DFT results

At the RPBE level, interstitial F at the (011) twin boundary in NiSi with the MnP structure (one solute atom per 0.66 nm²) (remark: not checked against measurements) shows a ground-state-site segregation energy from an interstitial site in bulk NiSi (negative if energetically favourable) of -0.47 eV. According to RPBE+D4, interstitial H at the coincidence interface of Pnma NiSi(010) with two sheets of graphene (one solute atom per 1.13 nm², matched at 4:21 surface cells, rotated by 12.6°, graphene strained by 2.4% and 1%) (remark: not checked against measurements; an idealized interface, with no sites tried inside the graphene) has a ground-state-site segregation energy from an interstitial site in bulk NiSi (negative if energetically favourable) of -1.42 eV. According to GGA-PBEsol, interstitial N at the coincidence interface of Pnma NiSi(010) with Ta-terminated WC-type TaN(0001) (one solute atom per 1.42 nm², matched at 5:19 surface cells, rotated by 7.4°, TaN strained by 3.5% and -3%) (remark: not checked against measurements; an idealized interface, with no sites tried inside the TaN) has a ground-state-site segregation energy from an interstitial site in bulk NiSi (negative if energetically favourable) of -2.83 eV.